Simulation summary

According to PET-MAD-S 1.6 (machine-learned potential), NbV2RuN4 (space group P3m1) has an elastic constant C44 of 217.0 GPa, a Poisson's ratio (Hill average) of 0.253, a longitudinal speed of sound in a polycrystal of 8.364 km/s, a transverse speed of sound in a polycrystal of 4.812 km/s and an elastic Debye temperature of 752.6 K. At the BEEF-vdW level, NiAg2 (space group I4/mmm) shows an elastic constant C44 of 54.52 GPa, a Poisson's ratio (Hill average) of 0.355, a longitudinal speed of sound in a polycrystal of 3.833 km/s, a transverse speed of sound in a polycrystal of 1.818 km/s and an elastic Debye temperature of 242.0 K. According to MACE-MPA-0 (machine-learned potential), Zr3HfZn4 (space group P4/mmm) has an elastic constant C44 of 80.41 GPa, a Poisson's ratio (Hill average) of 0.302, a longitudinal speed of sound in a polycrystal of 4.596 km/s, a transverse speed of sound in a polycrystal of 2.449 km/s and an elastic Debye temperature of 308.5 K. According to PET-OMat-S (machine-learned potential), BeZnGe2As4 (space group I-4, #82) has an elastic constant C44 of 52.86 GPa, a Poisson's ratio (Hill average) of 0.224, a longitudinal speed of sound in a polycrystal of 4.915 km/s, a transverse speed of sound in a polycrystal of 2.931 km/s and an elastic Debye temperature of 345.3 K.